BiSb2GaTe6 (P1), sheet, 1 layer by rVV10 → ionization potential 5.3 eV
Ti3C2O (C2/m), Mo substituting for Ti (site 1 of 2), 1 in 18 by DFT (PBEsol) → DOS within ~0.4 eV of E_F 0.333 states/eV per atom
monoclinic Ir5 Sr1 Zn7 (C2), Cd on the Zn site (next to 5 Ir, 1 Sr and 4 Zn), site fraction 1/14 by r2SCAN meta-GGA → DOS within ~0.4 eV of E_F 0.535 states/eV per atom
Sc2SbSe (Pnma), (001) surface, 13.4 Å film by r2SCAN+SOC (remark: doubtful: it includes the strain energy of another functional's geometry) → γ_surf 1.3 J/m^2